Simulation summary

* HgIn2S4 thiospinel, conduction electrons: HSE06 with spin–orbit coupling S at carrier concentration 1e+18 cm⁻³ and T = 300 K -211 μV/K, S at carrier concentration 1e+19 cm⁻³ and T = 300 K -69 μV/K
* CuInTiS4 (No. 74), conduction electrons: HSE06 with spin–orbit coupling S at carrier concentration 1e+18 cm⁻³ and T = 300 K -397 μV/K, S at carrier concentration 1e+19 cm⁻³ and T = 300 K -211 μV/K, S at carrier concentration 1e+20 cm⁻³ and T = 300 K -86 μV/K, S at carrier concentration 1e+21 cm⁻³ and T = 300 K -28 μV/K
* ordered GeSe0.5S0.5 (No. 26), holes: HSE06 with spin–orbit coupling S at carrier concentration 1e+18 cm⁻³ and T = 300 K 506 μV/K, S at carrier concentration 1e+19 cm⁻³ and T = 300 K 313 μV/K, S at carrier concentration 1e+20 cm⁻³ and T = 300 K 156 μV/K, S at carrier concentration 1e+21 cm⁻³ and T = 300 K 61 μV/K
* Mg2NiH4 (No. 15), holes: r2SCAN with spin–orbit coupling S at carrier concentration 1e+18 cm⁻³ and T = 300 K 683 μV/K, S at carrier concentration 1e+19 cm⁻³ and T = 300 K 485 μV/K, S at carrier concentration 1e+20 cm⁻³ and T = 300 K 290 μV/K, S at carrier concentration 1e+21 cm⁻³ and T = 300 K 121 μV/K
* MgSiF6 (R-3), electrons: r2SCAN with spin–orbit coupling S at carrier concentration 1e+18 cm⁻³ and T = 300 K -420 μV/K, S at carrier concentration 1e+19 cm⁻³ and T = 300 K -228 μV/K, S at carrier concentration 1e+20 cm⁻³ and T = 300 K -76 μV/K
* breyite (CaSiO3) (No. 2), holes: r2SCAN with spin–orbit coupling S at carrier concentration 1e+18 cm⁻³ and T = 300 K 714 μV/K, S at carrier concentration 1e+19 cm⁻³ and T = 300 K 515 μV/K, S at carrier concentration 1e+20 cm⁻³ and T = 300 K 317 μV/K, S at carrier concentration 1e+21 cm⁻³ and T = 300 K 117 μV/K
* CaSc2Te4 (No. 10), conduction electrons: HSE06 with spin–orbit coupling S at carrier concentration 1e+18 cm⁻³ and T = 300 K -442 μV/K, S at carrier concentration 1e+19 cm⁻³ and T = 300 K -250 μV/K, S at carrier concentration 1e+20 cm⁻³ and T = 300 K -105 μV/K, S at carrier concentration 1e+21 cm⁻³ and T = 300 K -37 μV/K
* SrP3 (No. 12), holes: HSE06 with spin–orbit coupling S at carrier concentration 1e+18 cm⁻³ and T = 300 K 407 μV/K, S at carrier concentration 1e+19 cm⁻³ and T = 300 K 221 μV/K, S at carrier concentration 1e+20 cm⁻³ and T = 300 K 91 μV/K, S at carrier concentration 1e+21 cm⁻³ and T = 300 K 15 μV/K
* NaSr3NbO6 (R-3c), holes: HSE06 with spin–orbit coupling S at carrier concentration 1e+18 cm⁻³ and T = 300 K 730 μV/K, S at carrier concentration 1e+19 cm⁻³ and T = 300 K 532 μV/K, S at carrier concentration 1e+20 cm⁻³ and T = 300 K 335 μV/K, S at carrier concentration 1e+21 cm⁻³ and T = 300 K 146 μV/K
* monoclinic double perovskite Sr2CaMoO6, holes: HSE06 with spin–orbit coupling (remark: The holes are so heavy that they may hop rather than move in bands, which the calculation assumes) S at carrier concentration 1e+18 cm⁻³ and T = 300 K 818 μV/K, S at carrier concentration 1e+19 cm⁻³ and T = 300 K 620 μV/K, S at carrier concentration 1e+20 cm⁻³ and T = 300 K 422 μV/K, S at carrier concentration 1e+21 cm⁻³ and T = 300 K 223 μV/K
* BaGa2H2 (No. 164), conduction electrons: r2SCAN with spin–orbit coupling (remark: The undoped crystal's own electrons and holes change the coefficient by 10 μV/K or more up to 10²⁰ per cm³ at 300 K, up to 10²⁰ at 600 K and up to 10²⁰ at 900 K, and the second set's often at heavier doping and lower temperature too. Those values hang on the overlap, and on giving electrons and holes the same relaxation time. r2SCAN can close a real gap. HSE06 gives these bands no gap) S at carrier concentration 1e+18 cm⁻³ and T = 300 K -16 μV/K, S at carrier concentration 1e+19 cm⁻³ and T = 300 K -17 μV/K, S at carrier concentration 1e+20 cm⁻³ and T = 300 K -22 μV/K, S at carrier concentration 1e+21 cm⁻³ and T = 300 K -24 μV/K
* ordered ZrTe0.5S1.5 (No. 12), holes: r2SCAN with spin–orbit coupling (remark: The undoped crystal's own electrons and holes change the coefficient by 10 μV/K or more up to 10¹⁹ per cm³ at 300 K, up to 10²⁰ at 600 K and up to 10²⁰ at 900 K, and the second set's often at heavier doping and lower temperature too. Those values hang on the gap, and on giving electrons and holes the same relaxation time. r2SCAN usually makes a gap too narrow. HSE06 gives these bands a gap of 0.39 eV) S at carrier concentration 1e+18 cm⁻³ and T = 300 K 152 μV/K, S at carrier concentration 1e+19 cm⁻³ and T = 300 K 210 μV/K, S at carrier concentration 1e+20 cm⁻³ and T = 300 K 83 μV/K